DFT results

Compound  Case  Theory  Remark  Gain in integrated IR intensity per cell, taken as that of one line of matching height [km/mol]
OH-terminated 4H-SiC(0001) (one OH per surface Si atom)  gain peak (mostly the symmetric C-H stretch of CH3 bonded to N) in the infrared difference spectrum (after less before, reacting groups only, field normal to the surface, 20 cm-1 line width) of the step O-H* + Hf(NMe2)4 → O-Hf(NMe2)3* + HNMe2, in-plane cell area of 1.0 nm²  r2SCAN+rVV10  not checked against measurements; an idealized termination; the product may have lower forms  71
amorphous InGaZnO4 surface with 6.9 OH groups per nm²  gain peak (mostly the scissor of CH2 bonded to C and O) in the infrared difference spectrum (after less before, reacting groups only, field normal to the surface, 20 cm-1 line width) of the step O-H* + Si(OEt)4 → O-Si(OEt)3* + EtOH, in-plane cell area of 1.2 nm²  r2SCAN+rVV10  not checked against measurements; one small patch, and a learned potential made the glass; the product may have lower forms  2.8
clean Ir(111) surface  gain peak (mostly the umbrella of CH3 bonded to Ga) in the infrared difference spectrum (after less before, reacting groups only, field normal to the surface, 20 cm-1 line width) of the step GaMe3 → GaMe2* + Me*, in-plane cell area of 1.0 nm²  r2SCAN+rVV10  not checked against measurements; the product may have lower forms  6.1
clean Mo(110) surface  gain peak (mostly the C-C stretch of CH bonded to two C and Mo) in the infrared difference spectrum (after less before, reacting groups only, field normal to the surface, 20 cm-1 line width) of the step aniline → NHPh* + H* (aniline dissociates at a bond to H), in-plane cell area of 1.1 nm²  r2SCAN+rVV10  not checked against measurements; the product may have lower forms  1.5
clean Ru(0001) surface  gain peak (mostly the antisymmetric deformation of CH3 bonded to C; the lower in wavenumber of 2 such) in the infrared difference spectrum (after less before, reacting groups only, field normal to the surface, 20 cm-1 line width) of the step Cu(acac)2 → Cu(acac)* + acac*, in-plane cell area of 1.0 nm²  r2SCAN+rVV10  not checked against measurements; the product may have lower forms  19
clean Si(100)-p(2×2) with buckled dimers  gain peak (mostly the antisymmetric N-C stretch of CH3 bonded to N; the lower in wavenumber of 2 such) in the infrared difference spectrum (after less before, reacting groups only, field normal to the surface, 20 cm-1 line width) of the step HfCp(NMe2)3 → Hf(C5H5)(NMe2)2* + NMe2*, in-plane cell area of 1.2 nm²  r2SCAN+rVV10  not checked against measurements; the product may have lower forms  11
α-cristobalite SiO2(101) with 4.9 single silanols per nm²  gain peak (mostly the Si-O stretch of O bonded to Hf and Si) in the infrared difference spectrum (after less before, reacting groups only, field normal to the surface, 20 cm-1 line width) of the step Hf-O-H* + Zr(NMe2)4 → Hf-O-Zr(NMe2)3* + HNMe2 (earlier: HfCl4 binds at O-H and loses Cl as HCl, then H2O replaces the grafted group's Cl with OH, releasing HCl (three times)), 1.6 nm² cell  r2SCAN+rVV10  not checked against measurements; the product may have lower forms  25